1. BaRh2Si2 (space group #139): r²SCAN mean atomic volume 20.6 Å³/atom
2. Li2MnS3 (space group #12): r²SCAN mean atomic volume 15.8 Å³/atom
3. BaYPd8B2 (space group P6/mmm): r²SCAN mean atomic volume 16.6 Å³/atom
4. Ba8As5Se (space group I-4): r²SCAN+rVV10 mean atomic volume 34.8 Å³/atom